crystal & symmetry & case & method & remark & total magnetization of the cell [Bohr magnetons] & largest on-site spin moment [Bohr magnetons] \\
\hline
CsBi2Br7 & P-1 & Sn substituting for Bi (site 2 of 2), 1 in 8 & DFT-LDA & - & 1 & 0.309 \\
brownmillerite Sr₂In₂O₅ & - & P-for-O substitution (site 1 of 3), substitution level 1/20 & r2SCAN meta-GGA & - & 0.999 & 0.369 \\
CrOF₃ & P4₁, No. 76 & Mn-for-Cr substitution, substitution level 1/8 & BEEF-vdW & - & 9 & 1.946 \\
ordered SrHf₀.₅Ti₀.₅O₃ & C2/m, No. 12 & Ta-for-Ti substitution, substitution level 1/4 & WC & doubtful & 0.003 & 0.001 \\